Calculated properties

* Br2 Ce1 Cl4 Cs2 [No. 139]: r²SCAN+rVV10 electron density-of-states effective mass 39 m_e, 300 K effective density of conduction-band states N$_{C}$ 6e+21 cm⁻³, energy separation between the two lowest conduction bands 0.20 eV, effective mass of holes 2.0 m_e, hole density-of-states effective mass 4.8 m_e, hole effective density of states (Nv) at 300 K 2.7e+20 cm⁻³
* S8 Sc5 Y3 [No. 166]: DFT (r2SCAN) mean Bader effective charge Q$_{B}$ of Y 1.73 e, mean Bader effective charge Q$_{B}$ of Sc 1.62 e, mean Bader effective charge Q$_{B}$ of S -1.66 e